First-principles data

formula, space group, functional, remark, ω_max(Γ) [cm^-1]
Y₂ZrP₃, No. 164, MACE-MPA-0 (machine-learned potential), without LO-TO splitting, 327